Compound, Space group, Theory, "Zero-point shift of the gap at a fixed lattice, with r2SCAN's phonons [meV]", "Shift of the gap at 300 K at a fixed lattice, with r2SCAN's phonons [meV]"
orthorhombic magnesium tetraboride, Pnma, r²SCAN's harmonic phonons, -88, -114
monoclinic ordered Rb0.5Li0.5O, C2/m, r²SCAN's harmonic phonons, -893, -1127